Calculated properties

At the GGA-PBEsol level, the (10-10) surface of Ir5Pd (space group P-3m1) (9.4 Å film) shows a surface energy of 2.99 J/m².